First-principles data

We ran PBEsol on HSE06 geometries on oxygen replacing nitrogen paired with silicon replacing boron (O(N)–Si(B)) in h-BN (at the measured lattice, charge +1, spin 1/2, about Cs symmetry, nucleus: B with 3 N at 1.42 to 1.47 Å, 2.65 Å from the atom with the most spin, mean of 2 alike) and found that its a_iso(¹¹B) is -1.02 MHz, its dipolar hyperfine coupling T of ¹¹B (A∥ = a_iso + 2T) is 0.72 MHz, its boron-11 quadrupole coupling constant (QCC) is 3.41 MHz and its net unpaired spin inside the atomic Voronoi polyhedron is 0.007 electrons.
When boron replacing silicon paired with germanium replacing silicon (B(Si)–Ge(Si)) in β-Si₃N₄ (space group P6₃/m) (charge 0, spin 1/2, about Cs symmetry, nucleus: B with 4 N at 1.58 to 1.69 Å, part of the defect, 1.69 Å from the atom with the most spin) is calculated with PBEsol on HSE06 geometries, the a_iso(¹¹B) is -10.0 MHz, the dipolar hyperfine coupling T of ¹¹B (A∥ = a_iso + 2T) is 1.20 MHz, the boron-11 quadrupole coupling constant (QCC) is 0.75 MHz and the net unpaired spin inside the atomic Voronoi polyhedron is -0.007 electrons.